Simulation summary

| Compound | System | Method | Remark | Smallest pseudocubic lattice constant [angstrom] | Middle pseudocubic lattice parameter [angstrom] | Longest edge of the pseudocubic cell [angstrom] |
|---|---|---|---|---|---|---|
| P21/c ZrO<sub>2</sub> with 6.25% of the cations replaced by Ga, charge-balanced by O vacancies at 1.56% site concentration | clamped to the polar phase's (001) plane at -1% biaxial strain, in its own lowest orientation, one quasi-random Zr30Ga2O63 cell | LDA | not checked against measurements | 4.957 | 5.145 | 5.278 |
| polar o-HfO<sub>2</sub> with 3.12% of the cations replaced by Ca and 1.56% of the O sites left vacant as compensation | clamped to the polar phase's (111) plane at -1% biaxial strain, in its own lowest orientation, one quasi-random Hf31CaO63 cell | LDA | not checked against measurements | 4.966 | 5.001 | 5.163 |
| polar o-ZrO<sub>2</sub> with 3.12% of the cations replaced by Ca and 1.56% of the O sites left vacant as compensation | clamped to the polar phase's (111) plane at -2% biaxial strain, in its own lowest orientation, one quasi-random Zr31CaO63 cell | r2SCAN+rVV10 | not checked against measurements | 5.033 | 5.072 | 5.228 |
| P21/c Hf<sub>0.5</sub>Zr<sub>0.5</sub>O<sub>2</sub> with 3.12% of the cations replaced by Mg, charge-balanced by O vacancies at 1.56% site concentration | clamped to the polar phase's (111) plane at +3% biaxial strain, in its own lowest orientation, one quasi-random Zr16Hf15MgO63 cell | PBEsol | not checked against measurements | 4.975 | 5.133 | 5.336 |
| Ce-doped antipolar orthorhombic Pbca Hf<sub>0.5</sub>Zr<sub>0.5</sub>O<sub>2</sub> with 6.25% of the cation sites occupied by Ce | stress-free, one quasi-random Hf15Zr15Ce2O64 cell | r2SCAN+rVV10 | - | 5.042 | 5.092 | 5.258 |
| tetragonal (P42/nmc) HfO<sub>2</sub>:Gd with Gd at a cation-site fraction of 6.25% and compensating V_O at an O-site fraction of 1.56% | stress-free, one quasi-random Hf30Gd2O63 cell | r2SCAN+rVV10 | not checked against measurements | 5.070 | 5.081 | 5.157 |
| aluminum–gallium co-doped tetragonal Hf<sub>0.5</sub>Zr<sub>0.5</sub>O<sub>2</sub> (P42/nmc), on 6.25% and 6.25% of cation sites respectively, with 3.12% of O sites vacant as compensation | stress-free, one quasi-random Hf14Zr14Al2Ga2O62 cell | LDA | not checked against measurements; the tetragonal cell is distorted, and is tetragonal only on average | 4.996 | 5.032 | 5.132 |
| non-polar orthorhombic (Pbcn) HfO2 with In on 18.8% of the cation sites and compensating vacancies on 4.69% of the O sites | stress-free, one quasi-random Hf26In6O61 cell | r2SCAN | not checked against measurements | 4.931 | 5.260 | 5.724 |
| antipolar orthorhombic Hf<sub>0.5</sub>Zr<sub>0.5</sub>O<sub>2</sub> (space group Pbca) in which gadolinium and germanium substitute for 6.25% and 3.12% of the cations, respectively, and 1.56% of the oxygen sites are left empty to compensate | stress-free, one quasi-random Zr15Hf14Gd2GeO63 cell | LDA | not checked against measurements | 4.996 | 5.021 | 5.203 |
| Ce-substituted Pca2₁ ZrO<sub>2</sub>, 6.25% of cation sites | clamped to the polar phase's (111) plane at +3% biaxial strain, in its own lowest orientation, one quasi-random Zr30Ce2O64 cell | r2SCAN | not checked against measurements | 5.169 | 5.170 | 5.374 |
| P21/c Hf<sub>0.5</sub>Zr<sub>0.5</sub>O<sub>2</sub> with 6.25% of the cations replaced by Y, charge-balanced by O vacancies at 1.56% site concentration | clamped to the polar phase's (111) plane at 0% biaxial strain, in its own lowest orientation, one quasi-random Hf15Zr15Y2O63 cell | r2SCAN+rVV10 | not checked against measurements; the monoclinic phase is strongly distorted | 5.100 | 5.183 | 5.368 |
| P21/c Hf<sub>0.5</sub>Zr<sub>0.5</sub>O<sub>2</sub> with 3.12% of the cations replaced by Be, charge-balanced by O vacancies at 1.56% site concentration | stress-free, one quasi-random Zr16Hf15BeO63 cell | r2SCAN | not checked against measurements | 5.126 | 5.197 | 5.316 |
| Sc:HfO<sub>2</sub> in the antipolar Pbca phase, 6.25 cation% Sc, with compensating V_O on 1.56% of O sites | clamped to the polar phase's (001) plane at -3% biaxial strain, in its own lowest orientation, one quasi-random Hf30Sc2O63 cell | LDA | not checked against measurements | 4.827 | 5.019 | 5.220 |
| monoclinic (P21/c) ZrO2 with N on 1.56% of the anion sites and F on 1.56% of the anion sites | stress-free, Zr32O62NF cell | LDA | not checked against measurements | 5.096 | 5.178 | 5.252 |
| polar o-Hf<sub>0.5</sub>Zr<sub>0.5</sub>O<sub>2</sub> with 6.25% of the cations replaced by Sc and 1.56% of the O sites left vacant as compensation | clamped to the polar phase's (001) plane at -2% biaxial strain, in its own lowest orientation, one quasi-random Hf15Zr15Sc2O63 cell | r2SCAN | not checked against measurements | 4.950 | 5.152 | 5.280 |
| C-doped antipolar orthorhombic Pbca Hf<sub>0.5</sub>Zr<sub>0.5</sub>O<sub>2</sub> with 3.12% of the cation sites occupied by C | stress-free, one quasi-random Zr16Hf15CO64 cell | LDA | not checked against measurements | 4.977 | 5.022 | 5.190 |
| tetragonal (P42/nmc) ZrO<sub>2</sub> doped with 6.25 at.% Si (cation basis) | clamped to the polar phase's (001) plane at +1% biaxial strain, in its own lowest orientation, one quasi-random Zr30Si2O64 cell | LDA | not checked against measurements; the tetragonal cell is distorted, and is tetragonal only on average | 4.982 | 5.054 | 5.289 |
| m-phase ZrO<sub>2</sub> (P21/c) containing aluminum at 6.25% and tantalum at 6.25% of all cations | stress-free, one quasi-random Zr28Al2Ta2O64 cell | PBEsol | not checked against measurements | 5.098 | 5.154 | 5.295 |
| tetragonal (P42/nmc) Hf<sub>0.5</sub>Zr<sub>0.5</sub>O<sub>2</sub>:Y with Y at a cation-site fraction of 18.8% and compensating V_O at an O-site fraction of 4.69% | stress-free, one quasi-random Hf13Zr13Y6O61 cell | r2SCAN | the tetragonal cell is distorted, and is tetragonal only on average; nearer to cubic than to tetragonal | 5.139 | 5.149 | 5.150 |
| P42/nmc-phase ZrO<sub>2</sub> (tetragonal) | clamped to the polar phase's (101) plane at +3% biaxial strain, in its own lowest orientation | LDA | not checked against measurements; the tetragonal cell is distorted, and is tetragonal only on average | 5.034 | 5.147 | 5.167 |
| tetragonal (P42/nmc) ZrO2 with La on 3.12% of the cation sites, Y on 3.12% of the cation sites and compensating vacancies on 1.56% of the O sites | stress-free, one quasi-random Zr30LaYO63 cell | HSE06 | not checked against measurements | 5.103 | 5.106 | 5.212 |
| Mn:ZrO<sub>2</sub> in the antipolar Pbca phase, 9.38 cation% Mn, with compensating V_O on 4.69% of O sites | stress-free, one quasi-random Zr29Mn3O61 cell | r2SCAN+rVV10 | not checked against measurements | 5.061 | 5.127 | 5.195 |
| P21/c ZrO<sub>2</sub> with 6.25% of the cations replaced by Gd, charge-balanced by O vacancies at 1.56% site concentration | clamped to the polar phase's (111) plane at +1% biaxial strain, in its own lowest orientation, one quasi-random Zr30Gd2O63 cell | PBEsol | not checked against measurements | 4.977 | 5.114 | 5.321 |
| yttrium–scandium co-doped tetragonal HfO<sub>2</sub> (P42/nmc), on 6.25% and 6.25% of cation sites respectively, with 3.12% of O sites vacant as compensation | stress-free, one quasi-random Hf28Y2Sc2O62 cell | HSE06 | not checked against measurements; the tetragonal cell is distorted, and is tetragonal only on average | 5.101 | 5.105 | 5.135 |
| non-polar orthorhombic (Pbcn) HfO2 with Si on 12.5% of the cation sites, with the dopants filling adjacent cation planes in turn, normal to the polar phase's a axis | stress-free, Hf28Si4O64 cell | r2SCAN+rVV10 | not checked against measurements | 4.821 | 5.151 | 5.579 |
| m-phase ZrO<sub>2</sub> (P21/c) containing gadolinium at 12.5% and tantalum at 12.5% of all cations | stress-free, one quasi-random Zr24Gd4Ta4O64 cell | LDA | not checked against measurements | 5.097 | 5.212 | 5.235 |
| P21/c ZrO<sub>2</sub> with 6.25% of the cations replaced by Lu, charge-balanced by O vacancies at 1.56% site concentration | clamped to the polar phase's (001) plane at +2% biaxial strain, in its own lowest orientation, one quasi-random Zr30Lu2O63 cell | PBEsol | not checked against measurements | 5.161 | 5.162 | 5.366 |
| P21/c HfO<sub>2</sub> with 18.8% of the cations replaced by Nd, charge-balanced by O vacancies at 4.69% site concentration | stress-free, one quasi-random Hf26Nd6O61 cell | LDA | not checked against measurements | 5.144 | 5.194 | 5.266 |
| monoclinic (P21/c) HfO2 with Ca on 6.25% of the cation sites and compensating vacancies on 3.12% of the O sites | clamped to the polar phase's (001) plane at 0% biaxial strain, in its own lowest orientation, one quasi-random Hf30Ca2O62 cell | PBEsol | not checked against measurements | 5.022 | 5.238 | 5.290 |
| P21/c Hf<sub>0.5</sub>Zr<sub>0.5</sub>O<sub>2</sub> with 18.8% of the cations replaced by Nd, charge-balanced by O vacancies at 4.69% site concentration | stress-free, one quasi-random Hf13Zr13Nd6O61 cell | PBEsol | not checked against measurements; a more distorted form of the stress-free monoclinic phase is lower | 5.220 | 5.235 | 5.352 |
| non-polar orthorhombic (Pbcn) HfO2 with Al on 12.5% of the cation sites, Ce on 6.25% of the cation sites and compensating vacancies on 3.12% of the O sites | stress-free, one quasi-random Hf26Al4Ce2O62 cell | PBEsol | not checked against measurements | 4.913 | 5.166 | 5.584 |
| tetragonal (P42/nmc) Hf<sub>0.5</sub>Zr<sub>0.5</sub>O<sub>2</sub>:La with La at a cation-site fraction of 6.25% and compensating V_O at an O-site fraction of 1.56% | clamped to the polar phase's (001) plane at -1% biaxial strain, in its own lowest orientation, one quasi-random Hf15Zr15La2O63 cell | PBEsol | not checked against measurements | 5.010 | 5.123 | 5.219 |